DFT results

Task: estimate the HSE06 result for a Si dangling bond back-bonded to two C and one O near the SiO2/3C-SiC(001) interface (0.8 Å into the 3C-SiC from interface 1) (remark: one site in one model; one charge is only metastable; this method failed its lab check).
Answer: transition level above valence band of 3C-SiC (0/-1) 2.67 eV, transition level below conduction band of 3C-SiC (0/-1) -0.45 eV, transition level above valence band of amorphous SiO2 (0/-1) 4.81 eV and transition level below conduction band of amorphous SiO2 (0/-1) 2.66 eV